crystal, space group, system, functional, shortest C-Ru distance [Å], distance of C from the nearest ideal Ru site [Å]
Ru, P63/mmc, "interstitial C, most stable site, C next to 6 Ru", DFT (r2SCAN), 2.00, 1.89